First-principles data

The (110) surface of HfZrAuAg (P4mm) (9.8 Å film) was studied in PET-OMAD-S (machine-learned potential), where its surface energy equals 1.60 J/m².

Co4NiCu2 (R3m) was studied in DFT-r2SCAN, where its net magnetization equals 1.13 μ_B/atom.

Within v2-sregTM, a (001)-oriented surface of Ta3Al (Cmcm) (t_film = 7.0 Å) is found to have a work function φ of 4.84 eV.

Within DFT (LDA), an Au dopant on a Ni site in Heusler LiNi2Ge (1/16 substitution) (remark: doubtful: it includes the strain energy of another functional's geometry) is found to have a substitutional energy of 0.81 eV.

Within PET-OMAD-S (machine-learned potential), BaCa4Te3Se2 (Cm) is found to have a formation enthalpy of -1.79 eV atom⁻¹.

Within DFT (LDA), a P dopant on an O site (next to 2 Al and 2 Mg) in CaTi2O4-type magnesium aluminate (1/40 substitution) is found to have a calculated electronic gap between occupied and empty levels of 0.714 eV.

I substituting for Te in Te (Pm-3m) (1 in 64) was studied in DFT (LDA) (remark: doubtful: it includes the strain energy of another functional's geometry), where its substitutional energy equals -0.32 eV.

A (110) film of La2AuGe (about 10 Å thick (on the ordered crystal's own axes), with Y for the outermost La) was studied in DFT-PBEsol, where its work function φ equals 3.46 eV.